According to HSE, the Cd interstitial in c-silicon (lowest-energy structure taken separately for each charge) has an isotropic principal value of the elastic dipole (positive if it expands the crystal) (charge +2, Fermi level at the valence band top) of 12.0 eV.